Simulation summary

- hexagonal molybdenum phosphide, under 4 GPa: PBEsol elastic constant C13 181.8 GPa, elastic constant C33 544.8 GPa, elastic constant C44 194.7 GPa, Poisson's ratio (Hill average) 0.251, longitudinal speed of sound in a polycrystal 7.780 km/s, transverse speed of sound in a polycrystal 4.483 km/s
- VTiC [R3m, #160]: PBEsol elastic constant C13 122.2 GPa, elastic constant C33 260.6 GPa, elastic constant C44 20.12 GPa, Drude plasma energy (mean over directions) 4.298 eV, Drude plasma energy (in the basal plane) 4.155 eV, Drude plasma energy (along c) 4.570 eV
- TaRuNiAl [P4mm, #99]: r2SCAN elastic constant C13 198.8 GPa, elastic constant C33 258.0 GPa, elastic constant C44 84.98 GPa, Poisson's ratio (Hill average) 0.362, longitudinal speed of sound in a polycrystal 5.150 km/s, transverse speed of sound in a polycrystal 2.395 km/s
- ordered InP0.75As0.25 [I-42m, #121]: PBEsol elastic constant C13 50.33 GPa, elastic constant C33 90.38 GPa, elastic constant C44 41.20 GPa, Poisson's ratio (Hill average) 0.292, Vickers hardness (empirical estimate) 4.653 GPa, longitudinal speed of sound in a polycrystal 4.580 km/s